Simulation summary

the elementary step SiHCl3* + * → SiHCl2* + Cl* on Ir(111) was studied in rev-vdW-DF2 (remark: this method missed its lab check; it probably has a faster way to split; the saddle is mainly another motion than the bond's breaking), where its E_a from the adsorbed reactant equals 0.49 eV and its transition-state energy referenced to the vapor-phase reactant equals 0.03 eV. the reaction Ti(N(CH3)2)4* → Ti(N(CH3)2)3* + N(CH3)2* on Si-terminated C54-TiSi2(111) precovered with 17.6 Ti per nm² (1.82 nm² cell) was studied in optB88-vdW//rev-vdW-DF2 (remark: the same calculation in rev-vdW-DF2 missed its lab check on clean surfaces' barriers; the program warned about an electronic state; the barrier may be too high, as the path starts above the reactants' lowest state), where its E_a from the adsorbed reactant equals 0.38 eV. the reaction N2H4* → 2 NH2* on Mo(110) precovered with 2.7 CH2CHCH2 per nm² (1.12 nm² cell) was studied in RPBE//rev-vdW-DF2, where its E_a from the adsorbed reactant equals 0.16 eV, its reverse activation barrier from the separately adsorbed products equals 3.06 eV and its change in apparent activation energy relative to the clean surface, both measured from the gas phase equals 0.62 eV. CHCNCH* → CHCNC* + H* on Al/Ir-terminated IrAl(110) was studied in RPBE//rev-vdW-DF2, where its E_a from the adsorbed reactant equals 1.42 eV. the reaction Al(C2H5)Br* → AlBr* + C2H5* on Al/Sc-terminated Al3Sc(111) was studied in rev-vdW-DF2 (remark: this method missed its lab check), where its E_a from the adsorbed reactant equals 1.09 eV. Within rev-vdW-DF2, the dissociation of adsorbed CHCCC into adsorbed CHC and C2 on the Al-terminated Al3Ta(110) surface (remark: this method missed its lab check) is found to have an E_a from the adsorbed reactant of 1.63 eV. the reaction Hacac* → acac* + H* on Al/Rh-terminated RhAl(110) (Hacac: acetylacetone (enol), acac: acetylacetonate) was studied in r2SCAN+rVV10//rev-vdW-DF2 (remark: the same calculation in rev-vdW-DF2 missed its lab check), where its E_a from the adsorbed reactant equals 0.40 eV and its transition-state energy referenced to the vapor-phase reactant equals -1.02 eV. the dissociation of adsorbed AlH(CH3)2F into adsorbed AlH(CH3)F and CH3 on the Al-terminated RuAl(100) surface was studied in optB88-vdW//rev-vdW-DF2 (remark: the same calculation in rev-vdW-DF2 missed its lab check; an earlier saddle may be higher), where its E_a from the adsorbed reactant equals 0.56 eV. Within rev-vdW-DF2, the reaction HCN* → CN* + H* on Hf/N-terminated HfN(100) (remark: this method missed its lab check; the program warned about an electronic state) is found to have an E_a from the adsorbed reactant of 0.84 eV. the reaction SiHCl2* → SiCl2* + H* on W(110) was studied in RPBE//rev-vdW-DF2 (remark: further bonds break past the saddle), where its E_a from the adsorbed reactant equals 0.12 eV. Within optB88-vdW//rev-vdW-DF2, H atom transfer from adsorbed CH2CN to the Si-terminated NiSi2(111) surface, leaving CHCN* (remark: the same calculation in rev-vdW-DF2 missed its lab check) is found to have an E_a from the adsorbed reactant of 1.24 eV. breakdown of CCCC already adsorbed on Si-terminated CoSi2(111) into CCC* and adsorbed C was studied in rev-vdW-DF2 (remark: this method missed its lab check; the surface itself rearranges; the saddle has no imaginary mode on a rigid slab), where its E_a from the adsorbed reactant equals 1.79 eV. the reaction Mo(cyclo[CCHCHCHCH])* → Mo* + cyclo[CCHCHCHCH]* on Si-terminated tetragonal MoSi2(112) was studied in optB88-vdW//rev-vdW-DF2 (remark: the same calculation in rev-vdW-DF2 missed its lab check), where its E_a from the adsorbed reactant equals 2.93 eV. the step Cu(P(CH3)3)* → Cu* + P(CH3)3* on the Al-terminated θ-CuAl2(001) surface was studied in rev-vdW-DF2 (remark: this method missed its lab check), where its E_a from the adsorbed reactant equals 0.77 eV. the surface reaction CH2OH_ads → CH2_ads + OH_ads at the Al/Co-terminated (110) surface of CoAl was studied in rev-vdW-DF2 (remark: this method missed its lab check), where its E_a from the adsorbed reactant equals 0.12 eV. Within rev-vdW-DF2, Cl atom transfer from adsorbed Ta(CH3)Cl2 to the Si-terminated TaSi2(10-12) surface, leaving Ta(CH3)Cl* (remark: this method missed its lab check; the surface itself rearranges) is found to have an E_a from the adsorbed reactant of 0.47 eV. the reaction SiClN(C(CH3)(NCH(CH3)2))(CH(CH3)2)* → iPr-amd* + SiCl* on Co/Si-terminated CoSi(100) (iPr-amd: N,N'-diisopropylacetamidinate) was studied in optB88-vdW//rev-vdW-DF2 (remark: the same calculation in rev-vdW-DF2 missed its lab check), where its E_a from the adsorbed reactant equals 0.10 eV. the reaction RuH(PF3)4* → Ru(PF3)4* + H* on Ru(0001) was studied in rev-vdW-DF2 (remark: this method missed its lab check; a bond is so stretched that an adsorbate may be little more than its pieces; the barrier may be too low, as DFT didn't follow the whole path), where its E_a from the adsorbed reactant equals 0.45 eV. the reaction Sc(Cp)* → Sc(cyclo[CCHCHCHCH])* + H* on Sc/Si-terminated ScSi(010) (axes c < a < b) was studied in RPBE//rev-vdW-DF2 (remark: the program warned about an electronic state), where its E_a from the adsorbed reactant equals 0.94 eV. Within rev-vdW-DF2, the elementary step CH3NC* + * → CH2NC* + H* on Rh(111) (remark: this method missed its lab check) is found to have an E_a from the adsorbed reactant of 0.88 eV. Within rev-vdW-DF2, Cl atom transfer from adsorbed SiHCl to the Si-terminated Mo5Si3(110) surface, leaving SiH* (remark: this method missed its lab check) is found to have an E_a from the adsorbed reactant of 0.78 eV. Within RPBE//rev-vdW-DF2, the reaction Ta(NH)Cl* → TaNCl* + H* on N-terminated ε-TaN(10-11) is found to have an E_a from the adsorbed reactant of 0.95 eV. WCl5(a) → WCl4(a) + Cl(a) on the Si-terminated (112) face of the tetragonal polymorph of WSi2 was studied in RPBE//rev-vdW-DF2 (remark: a reactant or product has no intact minimum; further bonds break past the saddle; the top lies below the separated reactants or products), where its E_a from the adsorbed reactant equals -0.04 eV and its transition-state energy referenced to the vapor-phase reactant equals -1.35 eV. the elementary step CH2CH2OH* + * → CH2CHOH* + H* on Ni(111) was studied in RPBE//rev-vdW-DF2, where its E_a from the adsorbed reactant equals 0.65 eV. Within r2SCAN+rVV10//rev-vdW-DF2, the reaction HF* → F* + H* on Si-terminated MnP-type RhSi(011) (axes b < a < c) (remark: the same calculation in rev-vdW-DF2 missed its lab check) is found to have an E_a from the adsorbed reactant of 0.10 eV and a transition-state energy referenced to the vapor-phase reactant of -0.25 eV. CH3CHCH3* → CH3CCH3* + H* on N/Ti-terminated TiN(100) was studied in rev-vdW-DF2 (remark: this method missed its lab check), where its E_a from the adsorbed reactant equals 1.79 eV. Within optB88-vdW//rev-vdW-DF2, TiI3(ads) → TiI2(ads) + I(ads) on Al-terminated γ-TiAl(110) (remark: the same calculation in rev-vdW-DF2 missed its lab check) is found to have an E_a from the adsorbed reactant of 0.27 eV. the elementary step CHOH* + * → COH* + H* on Pt(111) was studied in r2SCAN+rVV10//rev-vdW-DF2 (remark: the same calculation in rev-vdW-DF2 missed its lab check), where its E_a from the adsorbed reactant equals 0.40 eV. Within r2SCAN+rVV10//rev-vdW-DF2, SiClCH2CHCH2* → SiCH2CHCH2* + Cl* on Ni/Si-terminated NiSi(111) (remark: the same calculation in rev-vdW-DF2 missed its lab check; the surface itself rearranges) is found to have an E_a from the adsorbed reactant of 0.26 eV. Within r2SCAN+rVV10//rev-vdW-DF2, the reaction CH2NC(CH3)NCH2* → CH2NC(CH3)NCH* + H* on Ni-terminated δ-Ni2Si(100) (axes b < a < c) (remark: the same calculation in rev-vdW-DF2 missed its lab check) is found to have an E_a from the adsorbed reactant of 0.83 eV. the decomposition of adsorbed CuO(acac) to adsorbed Cu(acac) and an adsorbed O atom on Cu(111) (acac: acetylacetonate) was studied in rev-vdW-DF2 (remark: this method missed its lab check; the saddle has no imaginary mode on a rigid slab), where its E_a from the adsorbed reactant equals 0.46 eV. Within r2SCAN+rVV10//rev-vdW-DF2, the reaction Si3H8(a) → SiH3SiH2SiH2(a) + H(a) on PtSi(011), Si termination, b < a < c axis convention (remark: the same calculation in rev-vdW-DF2 missed its lab check) is found to have an E_a from the adsorbed reactant of 0.18 eV and a transition-state energy referenced to the vapor-phase reactant of -0.33 eV.